First-principles data

Mn6BP (space group C2, no. 5) was studied in DFT (r2SCAN), where its states at the Fermi level per eV per atom of its element (Mn 3d) equals 0.61, its states at the Fermi level per eV per atom of its element (B 2p) equals 0.18 and its states at the Fermi level per eV per atom of its element (P 3p) equals 0.084. V5Te4 (space group C2/m, no. 12) was studied in DFT (r2SCAN), where its states at the Fermi level per eV per atom of its element (V 3d) equals 0.033, its states at the Fermi level per eV per atom of its element (Te 5s) equals 0.00 and its states at the Fermi level per eV per atom of its element (Te 5p) equals 0.008.